MoSi2-type Ti2Zn: theory against experiment

Lattice constant c
- calculated, DFT (PBE): 10.83 Å
- calculated, DFT (PBEsol): 10.69 Å
- calculated, DFT (r2SCAN): 10.56 Å
- experiment: 10.678 Å (C11_b (MoSi2 type))

Lattice constant a
- calculated, DFT (PBEsol): 2.963 Å
- calculated, DFT (r2SCAN): 3.023 Å
- calculated, DFT (PBE): 3.007 Å
- experiment: 3.04 Å (MoSi2 type)
- experiment: 3.036 Å (C11_b (MoSi2 type))